DFT results

A15 Nb₃Ge (Pm3̄n), tin incorporated on the niobium sublattice (SnNb), sublattice concentration 1/24
functional: r²SCAN+SOC
DOS near E_F (about ±0.4 eV): 0.794 states/eV per atom

Ba₂Pt₃PdGa₄ (C222), tin incorporated on the gallium sublattice (SnGa) (site 3 of 3), sublattice concentration 1/12
functional: N12
DOS near E_F (about ±0.4 eV): 0.545 states/eV per atom

Ir₂Si (Pnma), zinc incorporated on the silicon sublattice (ZnSi), sublattice concentration 1/8
functional: r2SCAN
DOS near E_F (about ±0.4 eV): 0.445 states/eV per atom

FeIr₃ (Pm3̄m), aluminum incorporated on the iron sublattice (AlFe), sublattice concentration 1/8
functional: PBEsol
remark: doubtful
DOS near E_F (about ±0.4 eV): 1.119 states/eV per atom
spin polarisation near the Fermi level: 7.01 %
net spin magnetic moment per cell: 2.184 Bohr magnetons
largest atomic spin magnetic moment: 2.303 Bohr magnetons

La₆Co₆Ni₆As₁₁P (C222)
functional: HSE06
DOS near E_F (about ±0.4 eV): 0.359 states/eV per atom

TiTaC (R3m), Mo substituting for Ta (site 1 of 2), 1 in 8
functional: vdW-DF3-opt1
DOS near E_F (about ±0.4 eV): 0.699 states/eV per atom

ZrNbSi₂As₂ (P4mm)
functional: r²SCAN-L
DOS near E_F (about ±0.4 eV): 0.281 states/eV per atom

ScZr₃Zn₈ (P3m1), neutral scandium on the zirconium site (ScZr) (next to 12 Zn and 4 Zr), 36-site supercell
functional: r²SCAN+D3(BJ)
DOS near E_F (about ±0.4 eV): 0.854 states/eV per atom

Y₃Ru₂Al₉ (Immm), neutral vacant ruthenium site (VRu), 28-site supercell
functional: HSE06
DOS near E_F (about ±0.4 eV): 0.326 states/eV per atom

BaPd2Ge (P63/mmc), neutral Ge vacancy, 32-atom cell
functional: HSE06
DOS near E_F (about ±0.4 eV): 0.457 states/eV per atom

Sr₄TiCoO₈ (Cmmm)
functional: r2SCAN
remark: doubtful: the average over energy may be far from the value at the Fermi level itself, and can even change the other way
DOS near E_F (about ±0.4 eV): 0.277 states/eV per atom

Hf3Te2 (I4/mmm), S substituting for Te, 25% S
functional: r2SCAN
DOS near E_F (about ±0.4 eV): 0.420 states/eV per atom